Calculated properties

r2SCAN run on Ga2O3 with an amorphous structure, Ga atom (bonded to 4 O; 1.94 Å from the defect) at an O vacancy (charge 0; the missing O was bonded to 3 Ga; nearest metals Ga at 1.6 Å, Ga at 1.6 Å, Ga at 1.9 Å, Ga at 3.4 Å and Ga at 3.5 Å) (remark: not checked against measurements; a learned potential made the glass; with the core hole its sign may differ) finished: initial-state contribution to the Ga 1s binding energy shift from the average over Ga atoms in the defect-free film = 0.81 eV, ΔEB(Ga 1s, initial state) with respect to the same site in the defect-free cell = 0.59 eV
r2SCAN run on InGaZnO4 with an amorphous structure, Ga atom (bonded to 4 O; 3.98 Å from the defect) at an O vacancy (charge 0; the missing O was bonded to 1 In, 1 Ga and 2 Zn; nearest metals In at 1.7 Å, Ga at 1.7 Å, Zn at 2.4 Å, Zn at 2.8 Å and In at 3.6 Å) (remark: not checked against measurements; a learned potential made the glass; with the core hole its sign may differ) finished: initial-state contribution to the Ga 1s binding energy shift from the average over Ga atoms in the defect-free film = 0.01 eV, ΔEB(Ga 1s, initial state) with respect to the same site in the defect-free cell = -0.05 eV